r²SCAN gives an O atom (bonded to 1 In and 2 Ga; 2.37 Å from the defect) at interstitial H (charge +1; as a hydroxyl; nearest metals Ga at 2.5 Å, Ga at 2.7 Å, Ga at 2.7 Å, In at 2.7 Å and Ga at 3.3 Å) in amorphous In-Ga-O with In:Ga = 1:2 (remark: not checked against measurements; a learned potential made the glass; without the cell's charged background, about 0.2 eV higher per unit of positive charge; with the core hole its sign may differ) an initial-state O 1s binding-energy shift (relative to its element's mean in the defect-free film) of 0.20 eV and an initial-state O 1s binding-energy shift (relative to the same atom without the defect) of 0.15 eV. r²SCAN gives an O atom (bonded to 2 In and 2 Zn; 3.48 Å from the defect) at interstitial H (charge -1; as a hydroxyl; nearest metals Zn at 2.4 Å, Zn at 2.4 Å, Zn at 2.4 Å, Ga at 2.6 Å and In at 2.7 Å) in a-InGaZnO (In:Ga:Zn = 5:1:6) (remark: not checked against measurements; a learned potential made the glass; it may ionize in a larger cell; metals trap two of the electrons, and in HSE06 such forms are almost never as stable as charge +1; includes a lasting rearrangement of the glass; without the cell's charged background, about 0.2 eV higher per unit of positive charge; with the core hole its sign may differ) an initial-state O 1s binding-energy shift (relative to its element's mean in the defect-free film) of 0.23 eV and an initial-state O 1s binding-energy shift (relative to the same atom without the defect) of 0.08 eV. r²SCAN gives an O atom (bonded to 3 In; 1.67 Å from the defect) at interstitial H (charge -1; as a hydroxyl; nearest metals In at 2.5 Å, In at 2.6 Å, In at 2.8 Å, In at 2.8 Å and In at 3.0 Å) in amorphous In₂O₃ (remark: not checked against measurements; a learned potential made the glass; it may ionize in a larger cell; metals trap two of the electrons, and in HSE06 such forms are almost never as stable as charge +1; includes a lasting rearrangement of the glass; without the cell's charged background, about 0.2 eV higher per unit of positive charge; with the core hole its sign may differ) an initial-state O 1s binding-energy shift (relative to its element's mean in the defect-free film) of 0.14 eV and an initial-state O 1s binding-energy shift (relative to the same atom without the defect) of 0.33 eV. r²SCAN predicts that an O atom (bonded to 1 Ga and 3 Zn; 2.78 Å from the defect) at an O vacancy holding one H (charge -1; as H on metal; the missing O was bonded to 2 Ga and 2 Zn; nearest metals Zn at 1.3 Å, Ga at 1.9 Å, Ga at 2.4 Å, Zn at 2.5 Å and Zn at 2.9 Å) in a-InGaZnO (In:Ga:Zn = 1:1:4) (remark: not checked against measurements; a learned potential made the glass; metals trap two of the electrons, and in HSE06 such forms are almost never as stable as charge +1; without the cell's charged background, about 0.2 eV higher per unit of positive charge; with the core hole its sign may differ) has an initial-state O 1s binding-energy shift (relative to its element's mean in the defect-free film) of 0.02 eV and an initial-state O 1s binding-energy shift (relative to the same atom without the defect) of -0.20 eV. r²SCAN gives an O atom (neighbours Zn at 1.96 Å (which has 4 O), Zn at 1.97 Å (3 O), Zn at 2.05 Å (4 O), Zn at 2.09 Å (4 O); 2.95 Å from the defect) at an O vacancy (charge 0; the missing O was bonded to 2 Ga and 1 Zn; nearest metals Ga at 1.6 Å, Ga at 1.8 Å, Zn at 2.5 Å, Zn at 3.0 Å and Zn at 3.4 Å) in amorphous Ga-Zn-O with Ga:Zn = 1:5 (remark: not checked against measurements; a learned potential made the glass; with the core hole its sign may differ) an initial-state O 1s binding-energy shift (relative to its element's mean in the defect-free film) of 0.37 eV and an initial-state O 1s binding-energy shift (relative to the same atom without the defect) of 0.41 eV. r²SCAN predicts that an O atom (bonded to 4 Zn; 3.35 Å from the defect) at an O vacancy holding one H (charge +1; as H on metal; the missing O was bonded to 1 Ga and 2 Zn; nearest metals Zn at 1.8 Å, Ga at 1.8 Å, Ga at 2.8 Å, Zn at 2.9 Å and Zn at 3.4 Å) in a-InGaZnO (In:Ga:Zn = 1:3:6) (remark: not checked against measurements; a learned potential made the glass; without the cell's charged background, about 0.2 eV higher per unit of positive charge; with the core hole its sign may differ) has an initial-state O 1s binding-energy shift (relative to its element's mean in the defect-free film) of 0.06 eV and an initial-state O 1s binding-energy shift (relative to the same atom without the defect) of -0.01 eV. r²SCAN gives an O atom (bonded to 3 In; 3.15 Å from the defect) at an O vacancy holding two H (charge 0; as two H on metals; the missing O was bonded to 4 In; nearest metals In at 2.2 Å, In at 2.2 Å, In at 2.3 Å, In at 2.4 Å and Ga at 3.7 Å) in amorphous In-Ga oxide (In:Ga = 2:1) (remark: not checked against measurements; a learned potential made the glass; with the core hole its sign may differ) an initial-state O 1s binding-energy shift (relative to its element's mean in the defect-free film) of -0.37 eV and an initial-state O 1s binding-energy shift (relative to the same atom without the defect) of -0.09 eV. r²SCAN predicts that an O atom (bonded to 2 In and 1 Ga; 3.11 Å from the defect) at an O vacancy with one H 2.3 Å away (charge -1; as H on metal; the missing O was bonded to 4 In; the metals nearest to the vacant site are Ga at 1.6 Å, In at 2.2 Å, In at 2.3 Å, In at 2.6 Å and In at 3.7 Å) in amorphous In-Ga-O with In:Ga = 3:1 (remark: not checked against measurements; a learned potential made the glass; it may ionize in a larger cell; metals trap two of the electrons, and in HSE06 such forms are almost never as stable as charge +1; without the cell's charged background, about 0.2 eV higher per unit of positive charge; with the core hole its sign may differ) has an initial-state O 1s binding-energy shift (relative to its element's mean in the defect-free film) of -0.17 eV and an initial-state O 1s binding-energy shift (relative to the same atom without the defect) of -0.10 eV. r²SCAN gives an O atom (neighbours Ga at 1.83 Å (which has 4 O), Zn at 1.94 Å (4 O), In at 2.35 Å (6 O), In at 2.50 Å (6 O); 2.53 Å from the defect) at an O vacancy (charge +2; the missing O was bonded to 2 In and 1 Ga; nearest metals Ga at 2.3 Å, In at 2.5 Å, In at 2.6 Å, Zn at 2.9 Å and In at 3.1 Å) in a-InGaZnO (In:Ga:Zn = 3:2:1) (remark: not checked against measurements; a learned potential made the glass; without the cell's charged background, about 0.2 eV higher per unit of positive charge; with the core hole its sign may differ) an initial-state O 1s binding-energy shift (relative to its element's mean in the defect-free film) of 0.36 eV and an initial-state O 1s binding-energy shift (relative to the same atom without the defect) of 0.56 eV. r²SCAN predicts that an O atom (bonded to 1 In and 2 Ga; 2.90 Å from the defect) at an O vacancy (charge 0; the missing O was bonded to 2 In, 1 Ga and 1 Zn; nearest metals In at 1.7 Å, Ga at 1.8 Å, In at 2.7 Å, Zn at 2.7 Å and Ga at 3.6 Å) in a-InGaZnO (In:Ga:Zn = 3:1:2) (remark: not checked against measurements; a learned potential made the glass; with the core hole its sign may differ) has an initial-state O 1s binding-energy shift (relative to its element's mean in the defect-free film) of 0.01 eV and an initial-state O 1s binding-energy shift (relative to the same atom without the defect) of -0.10 eV. r²SCAN gives an O atom (bonded to 1 In and 3 Zn; 3.87 Å from the defect) at interstitial H (charge -1; as a hydroxyl; nearest metals Zn at 2.2 Å, In at 2.4 Å, In at 2.6 Å, Zn at 2.7 Å and Zn at 2.8 Å) in a-InGaZnO (In:Ga:Zn = 2:1:3) (remark: not checked against measurements; a learned potential made the glass; it may ionize in a larger cell; metals trap two of the electrons, and in HSE06 such forms are almost never as stable as charge +1; without the cell's charged background, about 0.2 eV higher per unit of positive charge; with the core hole its sign may differ) an initial-state O 1s binding-energy shift (relative to its element's mean in the defect-free film) of 0.07 eV and an initial-state O 1s binding-energy shift (relative to the same atom without the defect) of -0.08 eV. r²SCAN gives an O atom (bonded to 1 In, 2 Ga and 1 Zn; 3.40 Å from the defect) at an O vacancy holding one H (charge -1; as H on metal; the missing O was bonded to 1 In and 2 Zn; nearest metals Zn at 1.7 Å, Zn at 1.9 Å, In at 2.3 Å, Ga at 3.3 Å and Ga at 3.7 Å) in a-InGaZnO (In:Ga:Zn = 1:2:1) (remark: not checked against measurements; a learned potential made the glass; metals trap two of the electrons, and in HSE06 such forms are almost never as stable as charge +1; without the cell's charged background, about 0.2 eV higher per unit of positive charge; with the core hole its sign may differ) an initial-state O 1s binding-energy shift (relative to its element's mean in the defect-free film) of 0.30 eV and an initial-state O 1s binding-energy shift (relative to the same atom without the defect) of 0.09 eV. r²SCAN gives an O atom (bonded to 2 In and 1 Ga; 2.82 Å from the defect) at interstitial H (charge +1; as a hydroxyl; nearest metals Ga at 2.5 Å, In at 2.6 Å, In at 2.7 Å, Ga at 2.9 Å and Zn at 3.0 Å) in amorphous In-Ga-Zn oxide (In:Ga:Zn = 1:1:2) (remark: not checked against measurements; a learned potential made the glass; without the cell's charged background, about 0.2 eV higher per unit of positive charge; with the core hole its sign may differ) an initial-state O 1s binding-energy shift (relative to its element's mean in the defect-free film) of 0.08 eV and an initial-state O 1s binding-energy shift (relative to the same atom without the defect) of 0.12 eV. r²SCAN predicts that an O atom (bonded to 1 In and 4 Zn; to 1 In and 3 Zn without the defect; 3.64 Å from the defect) at an O vacancy holding one H (charge -1; as H on metal; the missing O was bonded to 2 In and 2 Zn; nearest metals Zn at 1.9 Å, In at 1.9 Å, Zn at 2.1 Å, In at 2.4 Å and Zn at 2.7 Å) in amorphous In-Zn-O with In:Zn = 1:3 (remark: not checked against measurements; a learned potential made the glass; it may ionize in a larger cell; metals trap two of the electrons, and in HSE06 such forms are almost never as stable as charge +1; without the cell's charged background, about 0.2 eV higher per unit of positive charge; with the core hole its sign may differ) has an initial-state O 1s binding-energy shift (relative to its element's mean in the defect-free film) of 0.12 eV and an initial-state O 1s binding-energy shift (relative to the same atom without the defect) of -0.33 eV. r²SCAN gives an O atom (bonded to 1 In and 3 Zn; 3.24 Å from the defect) at an O vacancy holding one H (charge +1; as H on metal; the missing O was bonded to 1 In and 3 Zn; nearest metals In at 2.0 Å, Zn at 2.1 Å, Zn at 2.3 Å, Zn at 3.1 Å and Zn at 3.2 Å) in amorphous In-Zn-O with In:Zn = 1:5 (remark: not checked against measurements; a learned potential made the glass; without the cell's charged background, about 0.2 eV higher per unit of positive charge; with the core hole its sign may differ) an initial-state O 1s binding-energy shift (relative to its element's mean in the defect-free film) of 0.20 eV and an initial-state O 1s binding-energy shift (relative to the same atom without the defect) of -0.06 eV. r²SCAN predicts that an O atom (bonded to 3 In and 1 Ga; 2.48 Å from the defect) at an O vacancy with one H 3.4 Å away (charge -1; as H on metal; the missing O was bonded to 3 In and 1 Zn; the metals nearest to the vacant site are Ga at 1.6 Å, In at 1.7 Å, In at 2.4 Å, Zn at 3.0 Å and In at 3.6 Å) in a-InGaZnO (In:Ga:Zn = 2:1:1) (remark: not checked against measurements; a learned potential made the glass; metals trap two of the electrons, and in HSE06 such forms are almost never as stable as charge +1; without the cell's charged background, about 0.2 eV higher per unit of positive charge; with the core hole its sign may differ) has an initial-state O 1s binding-energy shift (relative to its element's mean in the defect-free film) of 0.17 eV and an initial-state O 1s binding-energy shift (relative to the same atom without the defect) of 0.35 eV. r²SCAN gives an O atom (bonded to 3 Ga; 3.68 Å from the defect) at interstitial H (charge -1; as a hydroxyl; nearest metals Ga at 2.5 Å, Ga at 2.8 Å, Ga at 2.8 Å, Ga at 2.8 Å and Zn at 3.2 Å) in amorphous Ga-Zn-O with Ga:Zn = 5:1 (remark: not checked against measurements; a learned potential made the glass; metals trap two of the electrons; without the cell's charged background, about 0.2 eV higher per unit of positive charge; with the core hole its sign may differ) an initial-state O 1s binding-energy shift (relative to its element's mean in the defect-free film) of -0.68 eV and an initial-state O 1s binding-energy shift (relative to the same atom without the defect) of -0.43 eV. r²SCAN gives an O atom (bonded to 1 In and 3 Zn; 3.58 Å from the defect) at an O vacancy holding one H (charge -1; as H on metal; the missing O was bonded to 2 In and 1 Zn; nearest metals In at 1.8 Å, In at 1.9 Å, Zn at 2.2 Å, Ga at 3.3 Å and Zn at 3.5 Å) in InGaZnO₄ (amorphous, quench rate = 3 K/ps) (remark: not checked against measurements; a learned potential made the glass; it may ionize in a larger cell; metals trap two of the electrons, and in HSE06 such forms are almost never as stable as charge +1; without the cell's charged background, about 0.2 eV higher per unit of positive charge; with the core hole its sign may differ) an initial-state O 1s binding-energy shift (relative to its element's mean in the defect-free film) of -0.27 eV and an initial-state O 1s binding-energy shift (relative to the same atom without the defect) of 0.02 eV. r²SCAN predicts that an O atom (bonded to 4 Ga; 3.79 Å from the defect) at interstitial H (charge -1; as H on metal; nearest metals Ga at 1.7 Å, Ga at 1.9 Å, Ga at 2.8 Å, Ga at 3.2 Å and Ga at 3.3 Å) in amorphous Ga2O3 (remark: not checked against measurements; a learned potential made the glass; usually not the lowest form at this charge; without the cell's charged background, about 0.2 eV higher per unit of positive charge; with the core hole its sign may differ) has an initial-state O 1s binding-energy shift (relative to its element's mean in the defect-free film) of 0.21 eV and an initial-state O 1s binding-energy shift (relative to the same atom without the defect) of -0.58 eV. r²SCAN predicts that an O atom (bonded to 3 In; 3.94 Å from the defect) at interstitial H (charge +1; as a hydroxyl; nearest metals In at 2.4 Å, Zn at 2.5 Å, Zn at 2.6 Å, In at 2.6 Å and In at 2.6 Å) in amorphous In-Ga-Zn oxide (In:Ga:Zn = 3:1:1) (remark: not checked against measurements; a learned potential made the glass; without the cell's charged background, about 0.2 eV higher per unit of positive charge; with the core hole its sign may differ) has an initial-state O 1s binding-energy shift (relative to its element's mean in the defect-free film) of -0.28 eV and an initial-state O 1s binding-energy shift (relative to the same atom without the defect) of 0.06 eV. r²SCAN predicts that an O atom (bonded to 1 Ga and 2 Zn; 3.56 Å from the defect) at interstitial H (charge +1; as a hydroxyl; nearest metals Zn at 2.3 Å, Zn at 2.5 Å, Ga at 2.6 Å, Zn at 2.8 Å and Zn at 2.9 Å) in amorphous Ga-Zn oxide (Ga:Zn = 1:2) (remark: not checked against measurements; a learned potential made the glass; without the cell's charged background, about 0.2 eV higher per unit of positive charge; with the core hole its sign may differ) has an initial-state O 1s binding-energy shift (relative to its element's mean in the defect-free film) of -0.60 eV and an initial-state O 1s binding-energy shift (relative to the same atom without the defect) of 0.01 eV. r²SCAN predicts that an O atom (bonded to 1 In and 2 Ga; 3.62 Å from the defect) at interstitial H (charge +1; as a hydroxyl; nearest metals Ga at 2.4 Å, Ga at 2.6 Å, In at 2.6 Å, Zn at 2.8 Å and In at 3.3 Å) in amorphous In-Ga-Zn oxide (In:Ga:Zn = 1:4:1) (remark: not checked against measurements; a learned potential made the glass; includes a lasting rearrangement of the glass; without the cell's charged background, about 0.2 eV higher per unit of positive charge; with the core hole its sign may differ) has an initial-state O 1s binding-energy shift (relative to its element's mean in the defect-free film) of -0.03 eV and an initial-state O 1s binding-energy shift (relative to the same atom without the defect) of 0.20 eV. r²SCAN gives an O atom (bonded to 1 In and 2 Zn; 2.92 Å from the defect) at an O vacancy holding one H (charge +1; as H on metal; the missing O was bonded to 1 In and 2 Zn; nearest metals Zn at 1.8 Å, In at 2.1 Å, Zn at 2.4 Å, Zn at 3.4 Å and Zn at 3.5 Å) in amorphous In-Zn-O with In:Zn = 1:1 (remark: not checked against measurements; a learned potential made the glass; the structure isn't a minimum in HSE06; without the cell's charged background, about 0.2 eV higher per unit of positive charge; with the core hole its sign may differ) an initial-state O 1s binding-energy shift (relative to its element's mean in the defect-free film) of 0.10 eV and an initial-state O 1s binding-energy shift (relative to the same atom without the defect) of 0.14 eV. r²SCAN predicts that an O atom (bonded to 2 In, 1 Ga and 1 Zn; 3.28 Å from the defect) at an O vacancy holding two H (charge +2; as one H on metal and a hydroxyl; the missing O was bonded to 1 In, 2 Ga and 1 Zn; nearest metals Ga at 1.8 Å, Ga at 2.3 Å, In at 2.4 Å, Zn at 2.8 Å and Ga at 3.4 Å) in a-InGaZnO (In:Ga:Zn = 2:3:1) (remark: not checked against measurements; a learned potential made the glass; without the cell's charged background, about 0.2 eV higher per unit of positive charge; with the core hole its sign may differ) has an initial-state O 1s binding-energy shift (relative to its element's mean in the defect-free film) of -0.30 eV and an initial-state O 1s binding-energy shift (relative to the same atom without the defect) of 0.25 eV. r²SCAN gives an O atom (bonded to 3 Ga; 3.41 Å from the defect) at interstitial H (charge -1; as a hydroxyl; nearest metals Ga at 2.6 Å, In at 2.7 Å, Ga at 2.8 Å, Ga at 3.1 Å and Ga at 3.2 Å) in amorphous In-Ga oxide (In:Ga = 1:5) (remark: not checked against measurements; a learned potential made the glass; metals trap two of the electrons, and in HSE06 such forms are almost never as stable as charge +1; includes a lasting rearrangement of the glass; without the cell's charged background, about 0.2 eV higher per unit of positive charge; with the core hole its sign may differ) an initial-state O 1s binding-energy shift (relative to its element's mean in the defect-free film) of 0.26 eV and an initial-state O 1s binding-energy shift (relative to the same atom without the defect) of -0.08 eV. r²SCAN gives an O atom (bonded to 3 In and 1 Zn; 2.45 Å from the defect) at two interstitial H from a split H2 (charge 0; as one H on metal and a hydroxyl; the metals nearest to either H are Zn at 1.8 Å, In at 2.0 Å, Zn at 2.5 Å, In at 2.6 Å and In at 2.6 Å) in amorphous In-Zn oxide (In:Zn = 2:1) (remark: not checked against measurements; a learned potential made the glass; with the core hole its sign may differ) an initial-state O 1s binding-energy shift (relative to its element's mean in the defect-free film) of -0.44 eV and an initial-state O 1s binding-energy shift (relative to the same atom without the defect) of -0.31 eV. r²SCAN gives an O atom (bonded to 4 In; 2.95 Å from the defect) at an O vacancy (charge 0; the missing O was bonded to 4 In; nearest metals In at 1.8 Å, In at 1.9 Å, In at 1.9 Å, In at 3.6 Å and In at 3.7 Å) in a-InGaZnO (In:Ga:Zn = 5:1:3) (remark: not checked against measurements; a learned potential made the glass; with the core hole its sign may differ) an initial-state O 1s binding-energy shift (relative to its element's mean in the defect-free film) of 0.24 eV and an initial-state O 1s binding-energy shift (relative to the same atom without the defect) of 0.04 eV. r²SCAN gives an O atom (neighbours Zn at 1.94 Å (which has 4 O), Zn at 1.95 Å (4 O), Zn at 2.06 Å (4 O), In at 2.07 Å (5 O)) in amorphous In-Zn-O with In:Zn = 1:2 (quenched structure 6, no defects) (remark: not checked against measurements; a learned potential made the glass) an initial-state O 1s binding-energy shift (relative to its element's mean in the defect-free film) of 0.01 eV.